{"compound": "CaHfO3 perovskite", "system": "Pnma phase, (110) film biaxially strained by -2%, pseudocubic setting with a ≤ b", "method": "r²SCAN+rVV10", "remark": "this method missed its lab check; r2SCAN+rVV10 missed a lab check of how strain shifts anatase's soft mode", "soft-mode frequency along the a axis [1/cm]": 207, "soft-mode frequency (E ∥ b) [1/cm]": 207, "soft-mode frequency ωs in the c direction [1/cm]": 92, "relative weight of the soft mode in the phonon part of the permittivity (E ∥ a)": 0.20, "fraction of the b-axis ionic permittivity due to the soft mode": 0.20, "fractional soft-mode contribution to ε_ion along c": 0.10}
{"compound": "InP(110) (initially clean) + 4.1 HBr(ads) per nm²", "system": "1.47 nm^2 surface supercell", "method": "r²SCAN+rVV10", "remark": "from a provisional projection", "ICOHP_avg,before of retained In–P back bonds for surface In that ends up bonded to 1 added Br [eV]": -4.89, "mean ICOHP of the intact In–P back bonds after modification, for surface In bonded to 1 added Br [eV]": -4.40}